DFT results

[DD-r2SCANH with spin-orbit coupling] KPt2S3 (R-3m): DD-r2SCANH minimum direct gap minus fundamental gap = 0.00 eV
[DD-r2SCANH] KSc(SO4)2 (R3): DD-r2SCANH minimum direct gap minus fundamental gap = 0.08 eV
[DD-r2SCANH with spin-orbit coupling] Br6 H6 O2 Th1 (P321): DD-r2SCANH minimum direct gap minus fundamental gap = 0.01 eV
[DD-r2SCANH with spin-orbit coupling] Br1 Cl1 Hg1 (Cmc2_1): DD-r2SCANH minimum direct gap minus fundamental gap = 0.03 eV
[DD-r2SCANH with spin-orbit coupling] Cl2 Cs2 O4 Os1 (R3m): DD-r2SCANH minimum direct gap minus fundamental gap = 0.06 eV
[DD-r2SCANH with spin-orbit coupling] tetragonal BiOI (P4/nmm): DD-r2SCANH minimum direct gap minus fundamental gap = 0.07 eV
[DD-r2SCANH with spin-orbit coupling] Na1 O12 P3 Sn4 (R3c): DD-r2SCANH minimum direct gap minus fundamental gap = 0.01 eV
[DD-r2SCANH with spin-orbit coupling] Cd2 F13 Li1 Te2 (P1): DD-r2SCANH minimum direct gap minus fundamental gap = 0.20 eV
[DD-r2SCANH with spin-orbit coupling] Cu1 Li1 S1 (Pnma): DD-r2SCANH minimum direct gap minus fundamental gap = 0.15 eV
[DD-r2SCANH] B2 Be1 O4 (R-3): DD-r2SCANH minimum direct gap minus fundamental gap = 0.00 eV
[DD-r2SCANH with spin-orbit coupling] Be2 Cs2 O12 S3 (Imm2): DD-r2SCANH minimum direct gap minus fundamental gap = 0.02 eV
[DD-r2SCANH with spin-orbit coupling] Cs2Sn2O3 (I213): DD-r2SCANH minimum direct gap minus fundamental gap = 0.00 eV
[DD-r2SCANH with spin-orbit coupling] scheelite-type CaMoO4: DD-r2SCANH minimum direct gap minus fundamental gap = 0.00 eV
[DD-r2SCANH with spin-orbit coupling] Ag1 O4 Re1 (C2/m): DD-r2SCANH minimum direct gap minus fundamental gap = 0.10 eV
[DD-r2SCANH with spin-orbit coupling] Ac4 Lu3 O12 Y1 (P-1): DD-r2SCANH minimum direct gap minus fundamental gap = 0.00 eV
[DD-r2SCANH with spin-orbit coupling] Na2CuAlAs2 (P-4m2): DD-r2SCANH minimum direct gap minus fundamental gap = 0.00 eV
[DD-r2SCANH with spin-orbit coupling] Cs2NaGaP2 (Ibam): DD-r2SCANH minimum direct gap minus fundamental gap = 0.06 eV
[DD-r2SCANH with spin-orbit coupling] NaBaAs (P-62m): DD-r2SCANH minimum direct gap minus fundamental gap = 0.00 eV
[DD-r2SCANH] Al1 O4 P1 (I-4): DD-r2SCANH minimum direct gap minus fundamental gap = 0.00 eV
[DD-r2SCANH with spin-orbit coupling] Cl3 Lu1 (C2/m): DD-r2SCANH minimum direct gap minus fundamental gap = 0.09 eV
[DD-r2SCANH] elpasolite K2LiScF6 (Fm-3m): DD-r2SCANH minimum direct gap minus fundamental gap = 0.00 eV
[DD-r2SCANH] ferroelectric NaNO2: DD-r2SCANH minimum direct gap minus fundamental gap = 0.21 eV
[DD-r2SCANH with spin-orbit coupling] Cs2 Te3 (Cmc2_1): DD-r2SCANH minimum direct gap minus fundamental gap = 0.02 eV
[DD-r2SCANH with spin-orbit coupling] Br4 In2 Zn1 (P4_2/mcm): DD-r2SCANH minimum direct gap minus fundamental gap = 0.38 eV